Simulation summary

LDA run on Pb4SnSe5 [I4/mmm], +1.6% biaxial strain in the (001) plane, other dimensions held finished: strain energy per atom = 6.574 meV/atom, mean biaxial stress (tension positive) = 2.272 GPa
LDA+U run on R-phase BiFeO3, uniaxial strain ε = +1% along [0001] (remark: not the ground state) finished: net spin moment = 1.00 μB per atom [experiment: BiFeO3 (perovskite): saturation moment per atom 0.01 μB (in a saturating field, 5 K, weak ferromagnetism of canted antiferromagnet, epitaxial film, SQUID magnetometry)]
MS2 run on NaFeAs [No. 129], -2.4% (001) biaxial strain (remark: doubtful: the average over energy may be far from the value at the Fermi level itself, and can even change the other way) finished: DOS within ~0.2 eV of E_F = 0.493 states/eV per atom
PBE run on Zn3SeTe2 [No. 44] finished: lowest zone-center optical phonon frequency (negative if imaginary) = 56.44 1/cm